r2SCAN+rVV10 predicts that a cluster of 3 zinc atoms on a (0001)-oriented 4H-SiC substrate passivated with one H per uppermost Si atom (lowest form found, unreacted with the surface) (remark: this method missed its lab check) has an energy released per atom when isolated adatoms aggregate into the cluster (positive if exothermic) of 0.21 eV, an E_detach (one atom to an isolated adatom) of 0.50 eV, an E/atom above the bulk metal of 1.38 eV and an average binding energy per atom of the supported cluster, free-atom reference (positive = bound) of 0.30 eV.